With HSE06, we obtain for a nearest-neighbor Ge(Al)–La(Al) pair in α-aluminium oxide (charge 0, spin 1/2, about C1 symmetry, nucleus: Al with 6 O at 1.80 to 2.01 Å, 3.03 Å from the atom with the most spin) (remark: this charge is never the stable one) an aluminum-27 nuclear quadrupole coupling eQV_zz/h of 5.76 MHz, a nuclear quadrupole coupling asymmetry η of 0.61, a N↑ − N↓ in the atom's Voronoi cell of -0.001 electrons and a p-orbital spin population in the atom's PAW sphere of -0.001 electrons.